According to DFT (r2SCAN), LiMg in P-6m2 has a resistivity times mean free path, ρλ (along c) of 12.86 10⁻¹⁶ Ω m².
According to DFT (PBEsol), LuScIn in P4/nmm (on the lattice of LaScIn) has a resistivity times mean free path, ρλ (along c) of 16.25 10⁻¹⁶ Ω m².
According to BLYP, LaMg2Sr in P4/mmm has a resistivity times mean free path, ρλ (along c) of 33.44 10⁻¹⁶ Ω m².
According to DFT (PBEsol), Ti3RhPt2 in P4/mmm has a resistivity times mean free path, ρλ (along c) of 7.162 10⁻¹⁶ Ω m², a Poisson's ratio (Hill average) of 0.343, a longitudinal speed of sound in a polycrystal of 5.141 km/s, a transverse speed of sound in a polycrystal of 2.514 km/s and an elastic Debye temperature of 342.4 K.